DFT results

[r2SCAN+rVV10] B-doped wurtzite GaN with B on 16.7% of cation sites, (0001) film, -1% biaxial strain, one Ga₄₀B₈N₄₈ SQS: mean Born effective charge of Ga (perpendicular to c) = 2.60 e, mean Born effective charge of Ga (along c) = 2.76 e, mean Born effective charge of B (perpendicular to c) = 2.39 e, mean Born effective charge of B (along c) = 2.44 e, mean Born effective charge of N (perpendicular to c) = -2.56 e, mean Born effective charge of N (along c) = -2.71 e
[r2SCAN+rVV10] wurtzite-structure GaN containing 8.33 at.% calcium and 4.17 at.% tantalum relative to total cations, stress-free, Ga₄₂Ca₄Ta₂N₄₈ SQS supercell, one configuration: mean Born effective charge of Ga (perpendicular to c) = 2.67 e, mean Born effective charge of Ga (along c) = 2.79 e, mean Born effective charge of Ca (perpendicular to c) = 2.21 e, mean Born effective charge of Ca (along c) = 2.33 e, mean Born effective charge of Ta (perpendicular to c) = 3.58 e, mean Born effective charge of Ta (along c) = 4.11 e
[r2SCAN+rVV10] wurtzite-structure GaN containing 4.17 at.% magnesium and 2.08 at.% niobium relative to total cations, stress-free, Ga₄₅Mg₂NbN₄₈ SQS supercell, one configuration: mean Born effective charge of Ga (perpendicular to c) = 2.65 e, mean Born effective charge of Ga (along c) = 2.78 e, mean Born effective charge of Mg (perpendicular to c) = 1.86 e, mean Born effective charge of Mg (along c) = 1.99 e, mean Born effective charge of Nb (perpendicular to c) = 3.85 e, mean Born effective charge of Nb (along c) = 4.51 e
[r2SCAN+rVV10] tetragonal (P42/nmc) phase of ZrO₂ doped with Ga on 6.25% of cation sites, with 1.56% of the O sites vacant for charge compensation, on a (001) polar-phase template at -3% epitaxial strain, in its own energetically favored orientation, one Zr₃₀Ga₂O₆₃ quasirandom configuration: mean Born effective charge of Ga = 3.33 e, mean Born effective charge of Zr = 5.39 e, mean Born effective charge of O = -2.67 e
[r2SCAN+rVV10] wurtzite GaN with Li on 2.08% of the cation sites and Ti on 4.17% of the cation sites, stress-free, one quasi-random Ga45Ti2LiN48 cell: mean Born effective charge of Ga (perpendicular to c) = 2.66 e, mean Born effective charge of Ga (along c) = 2.79 e, mean Born effective charge of Ti (perpendicular to c) = 3.35 e, mean Born effective charge of Ti (along c) = 3.77 e, mean Born effective charge of Li (perpendicular to c) = 0.94 e, mean Born effective charge of Li (along c) = 1.03 e
[r2SCAN+rVV10] Pca2₁ ZrO₂ with 6.25% Ga on cation sites and 3.12% F on anion sites, stress-free, Zr₃₀Ga₂O₆₂F₂ SQS supercell, one configuration: mean Born effective charge of Ga = 3.53 e, mean Born effective charge of Zr = 5.34 e, mean Born effective charge of O = -2.65 e, mean Born effective charge of F = -1.58 e
[r2SCAN+rVV10] ZrO₂:Ga,Ta (12.5 and 12.5 cat%, respectively) in the monoclinic P21/c phase, stress-free, Zr₂₄Ga₄Ta₄O₆₄ SQS supercell, one configuration: mean Born effective charge of Ga = 3.64 e, mean Born effective charge of Zr = 5.30 e, mean Born effective charge of Ta = 6.24 e, mean Born effective charge of O = -2.61 e
[r2SCAN+rVV10] B-doped wurtzite GaN with B on 8.33% of cation sites, (0001) film, +1% biaxial strain, one Ga₄₄B₄N₄₈ SQS: mean Born effective charge of Ga (perpendicular to c) = 2.64 e, mean Born effective charge of Ga (along c) = 2.77 e, mean Born effective charge of B (perpendicular to c) = 2.39 e, mean Born effective charge of B (along c) = 2.40 e, mean Born effective charge of N (perpendicular to c) = -2.62 e, mean Born effective charge of N (along c) = -2.74 e